Computed values

With r2SCAN+rVV10 with HSE06 band edges, we obtain for WS2 on ZrS2 a band offset CBM(WS2) − CBM(ZrS2) of 1.19 eV.
With r2SCAN+rVV10, we obtain for P6322 Ni3N(0001) on Fm-3m Na2Te(111) (remark: this method failed a lab check: work of separation) a work of separation W_sep of 0.896 J m⁻².
With r2SCAN+rVV10 with HSE06 band edges, we obtain for CaO2(001) on top of MgSb2O6(001), fit 2 a band offset VBM(CaO2) − VBM(MgSb2O6) of 0.244 eV and a band offset CBM(CaO2) − CBM(MgSb2O6) of 2.08 eV.
With r2SCAN+rVV10, we obtain for NbFeSb(110) with a Pd3Te2(010) overlayer a shortest interatomic distance across the interface of 2.55 angstrom and an interfacial dipole shift of 1.04 eV.
Calculations on WSSe on PtSeS with r2SCAN+rVV10 yield an interlayer binding energy of 16.4 meV Å⁻², a d_int of 3.44 angstrom and a dipole-induced potential step at the interface of -0.161 eV.
With r2SCAN+rVV10 with HSE06 band edges, we obtain for Fm-3m BaF2(110) on F-43m TbNiSb(110) (remark: 4f levels left out) a band offset VBM(BaF2) − VBM(TbNiSb) of -5.58 eV and a band offset CBM(BaF2) − CBM(TbNiSb) of 2.81 eV.
Calculations on I41/amd YSi2(001) on F-43m TiCoSb(110) with r2SCAN+rVV10 yield a shortest interatomic distance across the interface of 2.20 angstrom and an interfacial dipole shift of 0.430 eV.
Calculations on a β-(Al0.125Ga0.875)2O3/β-AlGaO3 heterostructure, pseudomorphic on β-Ga2O3(−201) with a dielectric-dependent hybrid + spin-orbit coupling yield a band offset CBM(β-AlGaO3) − CBM(β-(Al0.125Ga0.875)2O3) of 0.660 eV, a computed band gap Eg of β-(Al0.125Ga0.875)2O3 of 5.25 eV and a computed band gap Eg of β-AlGaO3 of 6.05 eV.
With r2SCAN+rVV10, we obtain for SrO2(001) with a PbTe(100) overlayer a work of separation W_sep of 0.401 J m⁻², a shortest interatomic distance across the interface of 3.05 angstrom and an interfacial dipole shift of 0.322 eV.
With r2SCAN+rVV10, we obtain for cubic GaN(110) with an YScO3(100) overlayer a work of separation W_sep of 2.18 J m⁻², a shortest interatomic distance across the interface of 1.85 angstrom and an interfacial dipole shift of -1.07 eV.
Calculations on hexagonal SrNiO3 (space group P63/mmc) with DFT-r2SCAN yield a cell volume per atom of 11.9 Å³ per atom.
Calculations on P63/mmc Zr(10-11) on P63/mmc MnSb(10-10) with r2SCAN+rVV10 yield a work of separation W_sep of 2.62 J m⁻², a shortest interatomic distance across the interface of 2.80 angstrom and a contact potential difference of -0.873 eV.
With r2SCAN+rVV10 with HSE06 band edges, we obtain for GaP(100) on top of tetragonal ZrO2(100) a band offset VBM(GaP) − VBM(ZrO2) of 3.46 eV and a band offset CBM(GaP) − CBM(ZrO2) of -0.0241 eV.
With HSE06 + spin-orbit coupling, we obtain for ZnS0.5Te0.5/In0.1875Al0.8125P on GaAs0.71P0.29(110) (remark: this method failed a lab check: barrier for electrons) a band offset CBM(In0.1875Al0.8125P) − CBM(ZnS0.5Te0.5) of -0.439 eV.
With r2SCAN+rVV10, we obtain for InGaO3(11-20) with a ScSb(100) overlayer (remark: this method failed a lab check: work of separation) a work of separation W_sep of 2.05 J m⁻².
Calculations on BeS(111)B covered by Nb4O5(201), fit 2 with r2SCAN+rVV10 with HSE06 band edges (remark: this method failed a lab check: a barrier's change between two metals on one substrate) yield a Schottky barrier to the conduction band of 1.28 eV and a Schottky barrier to the valence band of 2.80 eV.
With r2SCAN+rVV10 with HSE06 band edges, we obtain for Fm-3m Cu(100) on P42/mnm ZnSb2O6(100), fit 2 (remark: this method failed a lab check: a barrier's change between two metals on one substrate) a Schottky barrier to the conduction band of -0.196 eV and a Schottky barrier to the valence band of 3.01 eV.
Calculations on Ag2SiS3(001) with a NaCl(110) overlayer with r2SCAN+rVV10 yield a work of separation W_sep of 0.313 J m⁻², a shortest interatomic distance across the interface of 2.65 angstrom and an interfacial dipole shift of -0.339 eV.
With r2SCAN+rVV10 with HSE06 band edges, we obtain for SnO2(110) on top of SrNiF6(10-10) a band offset VBM(SnO2) − VBM(SrNiF6) of 2.27 eV and a band offset CBM(SnO2) − CBM(SrNiF6) of 1.29 eV.
With r2SCAN+rVV10, we obtain for 1L-HfSe2/1L-WTe2 (remark: unreliable, as it has next to no gap) an interlayer binding energy of 15.8 meV Å⁻², a d_int of 3.66 angstrom and a dipole-induced potential step at the interface of 0.145 eV.
Calculations on Na3P(0001) with a Li3P(0001) overlayer with r2SCAN+rVV10 yield a work of separation W_sep of 0.729 J m⁻², a shortest interatomic distance across the interface of 2.51 angstrom and an interfacial dipole shift of 0.539 eV.
Calculations on P42/mnm ZnF2(100) on I-42d CuBS2(103) with r2SCAN+rVV10 yield a work of separation W_sep of 0.626 J m⁻², a shortest interatomic distance across the interface of 1.43 angstrom and an interfacial dipole shift of -0.386 eV.
Calculations on Zr2HfO3 (space group #190) with DFT-r2SCAN yield a formation energy per atom of -2.86 eV/atom.
Calculations on MgF2(100) with an Al(111) overlayer with r2SCAN+rVV10 (remark: this method failed a lab check: work of separation) yield a work of separation W_sep of 0.218 J m⁻².